DFT results

Crystal  Space group  Theory  Result
Sr3In9Sn2  Immm  r2SCAN meta-GGA  wavelength (dip in reflectance) 620 nm; reflectance (dip in reflectance) 62 %
AgRu2Y6  Immm, orthorhombic  r2SCAN meta-GGA  reflectance (450 nm) 55 %; reflectance (550 nm) 56 %; reflectance (633 nm) 56 %; reflectance (650 nm) 56 %
Ga4ZnAg5  C2/m, monoclinic  r2SCAN meta-GGA  unscreened plasma energy of free electrons 6.56 eV; least unscreened plasma energy over polarisations 5.97 eV; lowest plasmon 10.41 eV; plasmonic quality −ε1/ε2 at 633 nm 0.79; sunlight absorbed by an opaque piece 23 %; daylight through a 10 nm film 16 %
CsCm(SeO4)2  P-3, trigonal  r2SCAN meta-GGA  energy above hull 0.0 meV/atom; cohesive energy 4.31 eV/atom; density 4.64 g/cm³; net moment 0.00 μB per formula unit; formation energy with spin-orbit coupling -1.615 eV/atom
PtIrTe4  P2/m  r2SCAN+rVV10  reflectance (450 nm) 55 %; reflectance (550 nm) 53 %; reflectance (633 nm) 54 %; reflectance (650 nm) 55 %
RbSr2SbCl8  P2/m  r2SCAN+rVV10  mean Bader charge (Rb) 0.86 e; mean Bader charge (Sr) 1.64 e; mean Bader charge (Sb) 1.74 e; mean Bader charge (Cl) -0.74 e
TaCr3Ag2S8  P2/m, monoclinic  r2SCAN meta-GGA  formation energy -0.87 eV per atom
VMnP2O7  C2, monoclinic  HSE06 hybrid DFT  calculated band gap 3.55 eV
EuNi2Sb2  I4/mmm  r2SCAN meta-GGA  resistivity times mean free path along worst axis 15.8 ×10⁻¹⁶ Ω m²
Ca5BC4Cl3  Cmcm, orthorhombic  r2SCAN shifted to the HSE06 gap  calculated onset above band gap 0.98 eV; onset of direct absorption at 10 per μm 2.54 eV; direct absorption at 589 nm 0.33 per μm; efficiency of an ideal solar cell 0.5 μm thick by direct absorption 11.0 %
NbPd6In  P4/mmm  r2SCAN meta-GGA  wavelength (dip in reflectance) 690 nm; reflectance (dip in reflectance) 60 %
PtPdNi3  C2/m, monoclinic  r2SCAN meta-GGA  resistivity times mean free path along worst axis 13.3 ×10⁻¹⁶ Ω m²; spin polarisation of current 49 %
Ga4Pd3Ni  R3, rhombohedral  r2SCAN meta-GGA  bulk modulus 151 GPa
FeSn  C2/m  r2SCAN meta-GGA  states at the Fermi level per eV per atom of its element (Fe 3d) 0.62; states at the Fermi level per eV per atom of its element (Sn 5s) 0.059; states at the Fermi level per eV per atom of its element (Sn 5p) 0.23
GaAg5Pd2  Pbam, orthorhombic  r2SCAN meta-GGA  absorption of a small sphere in water (400 to 700 nm) 28 μm²/μm³; absorption of a small sphere in water (700 to 1350 nm) 2.9 μm²/μm³
Pt9Mg2Ge  P4/mmm, tetragonal  r2SCAN meta-GGA  states at the Fermi level per eV per atom of its element (Pt 5d) 0.81; states at the Fermi level per eV per atom of its element (Ge 4s) 0.020; states at the Fermi level per eV per atom of its element (Ge 4p) 0.15
Nb2TaTi4  P-1, triclinic  r2SCAN meta-GGA  wavelength (dip in reflectance) 440 nm; reflectance (dip in reflectance) 49 %
InZnNi4Hf2  P-3m1, trigonal  r2SCAN meta-GGA  absorption of a small sphere in water (400 to 700 nm) 16 μm²/μm³; absorption of a small sphere in water (700 to 1350 nm) 6.8 μm²/μm³
Rh2FeSc  P4/mmm, tetragonal  r2SCAN meta-GGA  plasma frequency 2.97 eV; rms Fermi velocity 3.65 ×10⁵ m/s; resistivity times mean free path 23.2 ×10⁻¹⁶ Ω m²; lowest plasma frequency 2.93 eV; highest plasma frequency 3.04 eV; resistivity times mean free path along best axis 19.7 ×10⁻¹⁶ Ω m²
PuLiRb2Br5  Cmc21, orthorhombic  r2SCAN+U  mean Bader basin volume (Rb) 29.4 Å³; mean Bader basin volume (Li) 4.0 Å³; mean Bader basin volume (Pu) 25.6 Å³; mean Bader basin volume (Br) 44.7 Å³
Ag2Rh2La3Ge4  Immm, orthorhombic  r2SCAN meta-GGA  nearest neighbours (Rh–Ge) 2.47 Å; nearest neighbours (Ge–Ge) 2.51 Å; nearest neighbours (Ag–Ge) 2.54 Å; nearest neighbours (La–Ge) 3.27 Å
Zn3MgSc5  P63/mcm, hexagonal  r2SCAN meta-GGA  interband ε2 (3 eV) 9.8; interband ε2 (5 eV) 6.0
CrTlP2O7  P21/c, monoclinic  r2SCAN+U  hole mass (along b) 14 m_e; hole mass (at 2° from c) 19 m_e; hole mass (at 2° from the normal to the bc plane) 33 m_e
C4H8AgFN8  P-1, triclinic  r2SCAN+rVV10  distance to the next valence band 0.27 eV